According to DFT (PBE), the Ba<sub>2</sub>Ir (110) surface (space group P4<sub>2</sub>/mnm) has an E<sub>vac</sub> − E<sub>F</sub> of 2.18 eV. According to DFT (PBE), the TaMoN (001) surface (space group P4/nmm) has an E<sub>vac</sub> − E<sub>F</sub> of 2.72 eV. According to DFT (r2SCAN), the PrRuGe (001) surface (space group P4/nmm) has an E<sub>vac</sub> − E<sub>F</sub> of 2.37 eV. At the DFT (r2SCAN) level, the ReP<sub>2</sub> (101) surface (space group Pnnm) shows an E<sub>vac</sub> − E<sub>F</sub> of 5.13 eV. According to DFT (r2SCAN), the Pt<sub>5</sub>SbP (102) surface (space group P4/mmm) has an E<sub>vac</sub> − E<sub>F</sub> of 4.92 eV. According to DFT (r2SCAN), the Pt<sub>4</sub>AuInP (001) surface (space group P4/mmm) has an E<sub>vac</sub> − E<sub>F</sub> of 5.62 eV. According to DFT (r2SCAN), the Mg<sub>2</sub>Au (112) surface (space group Pnma) has an E<sub>vac</sub> − E<sub>F</sub> of 3.69 eV. According to DFT (r2SCAN), the hexagonal Pd<sub>2</sub>PrH<sub>2</sub>(11-20) surface (space group No. 191) has an E<sub>vac</sub> − E<sub>F</sub> of 3.67 eV. According to r2SCAN+rVV10, the Zr<sub>4</sub>Te<sub>3</sub> (101) surface (space group C2/m) has an E<sub>vac</sub> − E<sub>F</sub> of 3.75 eV. According to DFT (r2SCAN), the (101) surface of Ta2Os (space group I4/mmm) has an E<sub>vac</sub> − E<sub>F</sub> of 3.39 eV. At the DFT (r2SCAN) level, the SrPt<sub>2</sub>Si<sub>2</sub> (100) surface (space group P4/nmm) shows an E<sub>vac</sub> − E<sub>F</sub> of 3.74 eV. According to DFT (r2SCAN), the RaYPt<sub>2</sub> (001) surface (space group Pmmn) has an E<sub>vac</sub> − E<sub>F</sub> of 1.78 eV.